Computed values

PbSrFeBiO6 (F-43m) (at 4 GPa) was studied in DFT-PBEsol, where its net spin moment equals 0.29 μB/atom.